{"compound": "an extra Cu atom in amorphous Y2O3", "system": "charge 0, mean over cells' lowest sites", "method": "DFT-r2SCAN", "remark": "a learned potential made the glass; charge or spin leaves the guest in some cells", "QTAIM charge of Cu [e]": 0.26, "net magnetic moment (spin) [Bohr magnetons]": 1}
{"compound": "substitutional nitrogen impurity (N_O) in amorphous In-Ga-Zn-O of composition In:Ga:Zn = 1:1:4", "system": "at the oxygen position bound to zinc at 1.91, 1.95 and 1.96 Å and to indium at 2.18 Å before defect formation", "method": "DD-PBE0", "remark": "a learned potential made the glass; not checked against measurements, and a related check on crystals missed; one site in one model", "(+/-) level's depth below the conduction band minimum [eV]": 1.22, "(+/-) level relative to the valence band maximum [eV]": 2.07}